Computed values

When Mg4Se3Te (P3m1) (-0.8% uniaxial strain along [1-100]) is calculated with GW (G0W0 from PBEsol), the theoretical band gap is 2.9 eV.